Calculated properties

r²SCAN gives Ti on Al sites at the coincidence-matched interface of N-terminated wurtzite AlN(000-1) with NiAl(110) (Al-site substitutional solute 0.9 Å off the interface plane, 1 solute per 0.93 nm², 8:11 surface-cell ratio, 12.4° in-plane rotation, AlN under 3.7% and -2.7% strain) (remark: not checked against measurements; an idealized interface, with no sites tried inside the AlN) an E_seg vs. substitutional solute in bulk NiAl (E_seg < 0: segregation favored) of -0.21 eV.